Calculated properties

Compound & System & Method & Remark & Most stable charge state over the full E_F range of the a-InGaZnO4 bandgap [e] \\
\hline
an O vacancy near the interface of amorphous SiO2 on amorphous InGaZnO4 (model 2) & 1.2 Å into the amorphous InGaZnO4 from interface 1 & HSE06 & one site in one model; shallow levels aren't counted; the defect moves or rebonds away from this site; a nearby site is lower; a lower structure may be missing & 2 \\